Calculated properties

compound	system	theory	remark	charge state stable throughout the band gap of amorphous Hf$_{0.5}$Zr$_{0.5}$O$_2$ [e]
an O vacancy with added 2 F near the interface of amorphous Hf0.5Zr0.5O2 on amorphous SiO2	1.2 Å into the amorphous Hf0.5Zr0.5O2 from interface 1	HISS	one site in one model; shallow levels aren't counted; includes a wider rearrangement of the stack	0.00